First-principles data

When a neutral yttrium-on-manganese antisite in Mn2YB2 (space group I4/mmm) (cell size N_atoms = 25) is calculated with PBEsol+DMFT, the largest persistent d-electron local moment in the paramagnet is 1.282 μ_B and the max. instantaneous d moment is 2.305 μ_B.

We ran PBEsol+DMFT on Zn on a lattice site (Zn_Ni) in hcp nickel (space group P6₃/mmc) (1 out of 36) and found that its largest persistent d-electron local moment in the paramagnet is 0.338 μ_B and its max. instantaneous d moment is 1.043 μ_B.

When a hexagonal CrMoW₂N₄(11-20) slab (space group P-6m2) (5.6 Å thick film) is calculated with PBEsol+DMFT, the largest persistent d-electron local moment in the paramagnet is 1.648 μ_B, the max. instantaneous d moment is 2.437 μ_B and the quasiparticle mass enhancement is 2.043.

We ran PBEsol+DMFT on a trigonal Cu₄AgNi(10-10) slab (space group P-3m1) (4.5 Å thick film) and found that its largest persistent d-electron local moment in the paramagnet is 0.370 μ_B, its max. instantaneous d moment is 1.010 μ_B and its quasiparticle mass enhancement is 1.945.

When a Pt substitutional on Fe (Pt_Fe) in full-Heusler AlFeCo₂ (1 out of 8) is calculated with PBEsol+DMFT, the largest persistent d-electron local moment in the paramagnet is 2.602 μ_B and the max. instantaneous d moment is 2.809 μ_B.

We ran PBEsol+DMFT on monoclinic Al₆PtCo (space group Cm) and found that its largest persistent d-electron local moment in the paramagnet is 0.634 μ_B, its max. instantaneous d moment is 1.555 μ_B and its quasiparticle mass enhancement is 1.459.

We ran PBEsol+DMFT on tetragonal RhCaGeSi₂ (space group I4mm) and found that its largest persistent d-electron local moment in the paramagnet is 0.029 μ_B, its max. instantaneous d moment is 1.104 μ_B and its quasiparticle mass enhancement is 1.017.

We ran PBEsol+DMFT on a tetragonal Al₅IrFe₄(110) slab (space group P4/mmm) (4.1 Å thick film) and found that its largest persistent d-electron local moment in the paramagnet is 1.775 μ_B, its max. instantaneous d moment is 2.272 μ_B and its quasiparticle mass enhancement is 3.829.